DFT results

Task: estimate the HSE06 result for the (100) facet of PtRh2Ru (space group #119) (5.7 Å thick film) (remark: doubtful: it includes the strain energy of another functional's geometry).
Answer: surface energy 2.7 J/m²

Task: estimate the r2SCAN result for a F substitutional on N (site 2 of 2) in Nb6CN2 (space group #149) (sublattice concentration 1/6).
Answer: density of states within about 0.4 eV of the Fermi level 0.381 states/eV per atom

Task: estimate the r2SCAN result for a Ge substitutional on O (site 2 of 2) in ramsdellite-type TiO2 (sublattice concentration 1/16).
Answer: lattice constant a 9.269 Å, lattice constant b 2.978 Å, lattice constant c 5.194 Å, mean distance from the doped site to its 3 nearest neighbours 2.306 Å and change in volume per atom 5.218 %

In experiments on Bi2Cs3Br9 (P-3m1), the band gap is 2.54 eV (undoped).
Q: What does r2SCAN+D3(BJ) give for a Cl substitutional on Br (next to 1 Bi) in trigonal Bi2Cs3Br9 (sublattice concentration 1/18) (remark: doubtful: the cells may differ in a second way, such as a distortion that only some of them made, so their differences needn't come from the stated change)?
A: The theoretical widest gap near the Fermi level is 2.998 eV and the theoretical gap between filled and empty levels is 2.998 eV.

Q: What does HSE06 give for the (110) facet of Bi2Ga (space group #139) (13.2 Å thick film) (remark: doubtful: it includes the strain energy of another functional's geometry)?
A: The surface energy is 0.3 J/m².

Task: estimate the PET-OMat-S (machine-learned potential) result for α-IrV.
Answer: formation energy -0.5 eV per atom

Q: What does HSE06 give for HfZr3Mn4Rh4Ge4 (space group P-43m)?
A: The theoretical band gap is 0.9 eV.

Q: What does PET-OMAD-S (machine-learned potential) give for a neutral N monovacancy (next to 1 Hf, 2 Ti and 3 Zr) in TiZr2HfN4 (space group #12) (32-atom simulation cell, with respect to the elemental phases)?
A: The formation energy is 3.1 eV.

Task: estimate the PET-MAD-S 1.6 (machine-learned potential) result for a neutral Zn monovacancy in ZnK2Po2 (space group #72) (30-atom simulation cell, with respect to the elemental phases).
Answer: formation energy 2.3 eV

Q: What does r2SCAN+SOC give for a neutral interstitial B atom in YLaSbO2 (space group #107) (periodic cell with 25 atoms)?
A: The density of states within about 0.4 eV of the Fermi level is 0.059 states/eV per atom.

Task: estimate the LDA result for the (100) facet of InCaClBr2 (space group #63) (8.5 Å thick film).
Answer: electron affinity 3.3 eV

Q: What does AM05 give for a Sn substitutional on Sc in ScBaO3 (space group #221) (sublattice concentration 1/8)?
A: The density of states within about 0.4 eV of the Fermi level is 0.919 states/eV per atom.

Q: What does vdW-DF2 give for a Pb substitutional on In (site 1 of 5) in In9Cu11 (space group #10) (sublattice concentration 1/18) (remark: doubtful: it includes the strain energy of another functional's geometry)?
A: The substitution energy is 0.4 eV.

Q: What does HSE06 give for the (001) facet of AuCsTe (space group #51) (21.8 Å thick film)?
A: The surface energy is 0.1 J/m².

Q: What does PET-OMAD-S+D3(BJ) (machine-learned potential) give for the (110) facet of Au2Cs3Br (space group #123) (8.9 Å thick film)?
A: The surface energy is 0.4 J/m².

Q: What does HSE06 give for Ga4In4P3As5 (space group #156)?
A: The theoretical widest gap near the Fermi level is 0.600 eV and the theoretical gap between filled and empty levels is 0.600 eV.